| compound | space group | system | functional | remark | largest principal self-force constant with all other atoms frozen [eV/Å²] | on-site force constant along the intermediate principal axis (all other atoms fixed) [eV/Å²] | self-force constant along the softest principal axis with the rest of the lattice frozen [eV/Å²] |
|---|---|---|---|---|---|---|---|
| β-silicon nitride | P6$_3$/m | Si on the N site ($\mathrm{Si_{N}}$), charge -1, C1 but nearly Cs symmetry, atom: the defect's Si, with 3 Si as neighbours | DFT-r2SCAN | - | 31.2 | 19.4 | 12.5 |
| alpha-quartz SiO2 | P3221 | N on O's site next to Sn on Si's site, charge 0, C1 symmetry, atom: the defect's N, with 1 Si and 1 Sn as neighbours | DFT-r2SCAN | - | 38.0 | 11.2 | 3.12 |
| diamond cubic silicon | Fd$\bar{3}$m | O-Te pair ($\mathrm{O_{i}}$–$\mathrm{Te_{Si}}$), charge +2, C1 but nearly Cs symmetry, atom: the defect's O, with 2 Si as neighbours | DFT-r2SCAN | - | 62.6 | 2.20 | 1.08 |
| monoclinic hafnium oxide | - | N interstitial ($\mathrm{N_{i}}$), charge 0, at a 3-fold site of O, C1 symmetry, atom: the defect's N, with 1 O and 4 Hf as neighbours | DFT-r2SCAN | - | 26.9 | 14.8 | 5.35 |
| 4H-silicon carbide | - | native Si interstitial ($\mathrm{Si_{i}}$), 4H polytype, charge 0, Cs symmetry, atom: the defect's Si, with 3 C and 5 Si as neighbours | DFT-r2SCAN | further local modes may be missing | 37.2 | 20.4 | 15.2 |
| alpha-gallium nitride | - | N-Si pair ($\mathrm{N_{i}}$–$\mathrm{Si_{Ga}}$), charge 0, Cs symmetry, atom: the defect's N, with 1 N, 1 Si and 1 Ga as neighbours | DFT-r2SCAN | - | 50.1 | 31.6 | 5.07 |